Simulation summary

Q: What does r2SCAN+D3(BJ) give for orthorhombic SeO₃ (selenium(VI) oxide) (space group Cmcm) (remark: doubtful)?
A: The hole mass (harmonic mean over directions) is 3.287 m_e.